First-principles data

r²SCAN+U+rVV10 gives Ni₅O₅·H₂O (No. 2) a shear modulus of 63 GPa and a Young's modulus of 160 GPa.

r²SCAN predicts that La4Co2Sn5 (C2/m) has a density of 7.13 g/cm³, an energy above competing phases of 52 meV/atom, a cohesive energy of 4.43 eV/atom and a states at Fermi level of 0.34 per eV per atom.

derived from G₀W₀@HSE06 gives TlNaBr₂F₂ (No. 166) a widening of HSE06's gap by G0W0 of 1.44 eV.

PBEsol+DMFT at 600 K with a fixed double counting, paramagnetic gives V₃LaSb₄ (No. 8) (double counting: fixed, bands: pbesol, kelvin: 600) a paramagnet's gap by DMFT of 0.0 eV, a mass enhancement by DMFT of 1.63, an electronic heat capacity coefficient γ by DMFT, per formula unit of 22.8 mJ/(mol K²), a paramagnet's largest lasting local moment along one axis by DMFT of 0.84 μB and a largest instantaneous local moment along one axis by DMFT of 2.13 μB.

As measured, Si3N4 (β, P63) has a formation enthalpy of -852 kJ/mol, or -1.261 eV/atom. r²SCAN gives Si₃N₄ (No. 74) an energy of formation of -1.07 eV per atom.

r²SCAN predicts that OsAlCa₂O₆ (No. 14) has a volume of 10.8 Å³ per atom.

HSE gives In4(C4H10S)F12·H2O (P1) a computed band gap of 3.84 eV.

r²SCAN predicts that NiMnGe (No. 216) has a computed band gap of 0.00 eV.

r²SCAN gives Cr2MnGe (P-42m) (remark: the magnetic order is undecided) a net moment of 0.06 μB per atom.

r²SCAN+rVV10 predicts that SnGaBi₂Te₆ (No. 2) has a volume of 34.3 Å³ per atom.

r²SCAN predicts that Zn₃O (No. 7) has a computed band gap of 0.00 eV.

r²SCAN predicts that AuCu₈Ni₃Mn₄ (No. 38) has a volume of 12.3 Å³ per atom.